Simulation summary

1. amorphous In-Ga mixed oxide with a molar In-to-Ga ratio of 2:1, O atom (bonded to 3 In and 1 Ga; 3.99 Å from the defect) at interstitial H (charge -1; as a hydroxyl; nearest metals In at 2.6 Å, In at 2.8 Å, In at 2.8 Å, In at 2.8 Å and Ga at 2.8 Å): r2SCAN meta-GGA (remark: such values missed their lab check; a learned potential made the glass; metals trap two of the electrons, and in HSE06 such forms are almost never as stable as charge +1; includes a lasting rearrangement of the glass) ¹⁷O quadrupole coupling C_Q (eQV_zz/h) 3.65 MHz, asymmetry parameter η of the electric field gradient tensor 0.24
2. amorphous phase of In-Ga-Zn-O with 2:3:1 cation stoichiometry, O atom (bonded to 1 In, 1 Ga and 2 Zn; 2.95 Å from the defect) at interstitial H (charge +1; as a hydroxyl; nearest metals Ga at 2.5 Å, Zn at 2.6 Å, Zn at 2.8 Å, In at 2.9 Å and In at 2.9 Å): LAK on r2SCAN geometries (remark: such values missed their lab check; a learned potential made the glass) ¹⁷O quadrupole coupling C_Q (eQV_zz/h) -2.11 MHz
3. amorphous InGaZnO<sub>4</sub> cooled from the melt at 3 K/ps, O atom (bonded to 1 In, 1 Ga and 1 Zn; 3.67 Å from the defect) at an O vacancy with one H 2.3 Å away (charge -1; as H on metal; the missing O was bonded to 2 In and 1 Ga; the metals nearest to the vacant site are Ga at 1.4 Å, In at 1.8 Å, In at 2.2 Å, Ga at 3.3 Å and Zn at 3.5 Å): HSE06 on r2SCAN geometries (remark: such values missed their lab check; a learned potential made the glass; metals trap two of the electrons, and in HSE06 such forms are almost never as stable as charge +1) ¹⁷O quadrupole coupling C_Q (eQV_zz/h) 5.82 MHz
4. amorphous Ga-Zn mixed oxide with a molar Ga-to-Zn ratio of 2:1, O atom (bonded to 2 Ga and 2 Zn; 3.40 Å from the defect) at an O vacancy with one H 2.3 Å away (charge -1; as H on metal; the missing O was bonded to 2 Ga and 1 Zn; the metals nearest to the vacant site are Zn at 1.2 Å, Ga at 1.7 Å, Ga at 2.5 Å, Ga at 3.0 Å and Ga at 3.1 Å): LAK on r2SCAN geometries (remark: such values missed their lab check; a learned potential made the glass; metals trap two of the electrons) ¹⁷O quadrupole coupling C_Q (eQV_zz/h) -2.83 MHz
5. amorphous Ga-Zn oxide (Ga:Zn = 5:1), O atom (bonded to 3 Ga; 3.73 Å from the defect) at an O vacancy holding two H (charge +2; as one H on metal and a hydroxyl; the missing O was bonded to 3 Ga; nearest metals Ga at 1.6 Å, Ga at 2.6 Å, Ga at 3.0 Å, Ga at 3.3 Å and Ga at 3.3 Å): LAK on r2SCAN geometries (remark: such values missed their lab check; a learned potential made the glass) ¹⁷O quadrupole coupling C_Q (eQV_zz/h) 6.56 MHz